[PBE+D3(BJ)] 1T-PtSe2: electronic density of states near the Fermi level (within about 0.2 eV) = 0.243 states/eV per atom
[PBEsol] Sr2ZrRuO6 (I4/m) (remark: doubtful: the average over energy may be far from the value at the Fermi level itself, and can even change the other way): electronic density of states near the Fermi level (within about 0.2 eV) = 0.269 states/eV per atom
[r²SCAN] RuTiS4 (Cmmm), at 2.5 GPa: electronic density of states near the Fermi level (within about 0.2 eV) = 0.555 states/eV per atom
[r²SCAN] AlCu (R-3m), +1% biaxial strain in the (10-10) plane, other dimensions held: electronic density of states near the Fermi level (within about 0.2 eV) = 0.301 states/eV per atom
[r²SCAN] D022 Al3Ti (I4/mmm), pressurized to 4.5 GPa: electronic density of states near the Fermi level (within about 0.2 eV) = 0.387 states/eV per atom, mean Fermi speed = 5.122 10⁵ m/s
[PBE] Ti5C2N3 (C2/m), +1% (001) biaxial strain: electronic density of states near the Fermi level (within about 0.2 eV) = 0.358 states/eV per atom, E_strained − E_unstrained = 3.707 meV atom⁻¹, average of the two in-plane principal stresses (tension taken as positive) = 5.850 GPa
[LDA] Bi2Te3-type In2Te3 (R-3m): electronic density of states near the Fermi level (within about 0.2 eV) = 0.290 states/eV per atom
[optB88-vdW] Ni2LuB2C (I4/mmm), +3.6% (110) biaxial strain: electronic density of states near the Fermi level (within about 0.2 eV) = 0.504 states/eV per atom, E_strained − E_unstrained = 33.08 meV atom⁻¹, average of the two in-plane principal stresses (tension taken as positive) = 13.30 GPa
[r²SCAN] WC-type NbN, -0.8% (0001) biaxial strain: electronic density of states near the Fermi level (within about 0.2 eV) = 0.081 states/eV per atom, E_strained − E_unstrained = 3.422 meV atom⁻¹, average of the two in-plane principal stresses (tension taken as positive) = -6.348 GPa
[PBEsol] Hf2RuNi (P4/mmm), +2% biaxial strain in the (001) plane: electronic density of states near the Fermi level (within about 0.2 eV) = 0.721 states/eV per atom, average of the two in-plane principal stresses (tension taken as positive) = 5.560 GPa
[PBEsol] Ni3Ru7 (Amm2), +0.8% (100) biaxial strain: electronic density of states near the Fermi level (within about 0.2 eV) = 1.183 states/eV per atom
[GFN1-xTB (tight binding)] Si3C (R3m), pressurized to 5 GPa (remark: doubtful: it relaxed to a cell whose proportions differ from the given one's by over 8%): electronic density of states near the Fermi level (within about 0.2 eV) = 0.141 states/eV per atom
[rSCAN] hexagonal close-packed Ni, +1.5% (0001) biaxial strain: electronic density of states near the Fermi level (within about 0.2 eV) = 1.956 states/eV per atom, spin polarisation in the vicinity of the Fermi level = -85.76 %, largest on-site spin moment = 0.733 μB; vs lab value: unstrained Ni (fcc, Fm-3m): ordered moment = 0.6 μB (for Ni, 0 K, neutron diffraction)
[PBEsol] Co3Ti3Ge2Si (P-6), +2% (0001) biaxial strain: electronic density of states near the Fermi level (within about 0.2 eV) = 0.926 states/eV per atom, E_strained − E_unstrained = 8.547 meV atom⁻¹, average of the two in-plane principal stresses (tension taken as positive) = 4.782 GPa
[r²SCAN+rVV10] ThSbTe (P4/nmm), +0.5% biaxial strain in the (001) plane: electronic density of states near the Fermi level (within about 0.2 eV) = 0.396 states/eV per atom
[LDA] TaVO4 (Cmmm), +0.5% (100) biaxial strain: electronic density of states near the Fermi level (within about 0.2 eV) = 0.613 states/eV per atom, spin polarisation in the vicinity of the Fermi level = 92.71 %, largest on-site spin moment = 1.725 μB
[PBE] MoNbSe4, ultrathin sheet: electronic density of states near the Fermi level (within about 0.2 eV) = 0.641 states/eV per atom
[PBEsol] AlRhRu (I4mm): electronic density of states near the Fermi level (within about 0.2 eV) = 1.387 states/eV per atom, mean Fermi speed = 2.500 10⁵ m/s
[PBEsol] PbIr (Pm-3m): electronic density of states near the Fermi level (within about 0.2 eV) = 1.337 states/eV per atom, mean Fermi speed = 3.592 10⁵ m/s, relative total energy (P6/mmm phase taken as zero) = 294.4 meV atom⁻¹
[PBEsol] Zr2Nb2Si3Ge (Pm), on the lattice of Ti2Nb2Si3Ge (remark: doubtful: the average over energy may be far from the value at the Fermi level itself, and can even change the other way): electronic density of states near the Fermi level (within about 0.2 eV) = 0.437 states/eV per atom
[WC] TiW2NbC4 (Pmm2): electronic density of states near the Fermi level (within about 0.2 eV) = 0.684 states/eV per atom
[LDA] VNb4C2N3 (P-6m2), under uniaxial strain of -0.75% in the [11-20] direction: electronic density of states near the Fermi level (within about 0.2 eV) = 0.488 states/eV per atom
[LDA] Ni2Pt4Ge3 (Amm2) (remark: doubtful): electronic density of states near the Fermi level (within about 0.2 eV) = 0.312 states/eV per atom
[r²SCAN] ordered Zr0.5Ti0.5Se1.5Te0.5, ultrathin sheet: electronic density of states near the Fermi level (within about 0.2 eV) = 0.208 states/eV per atom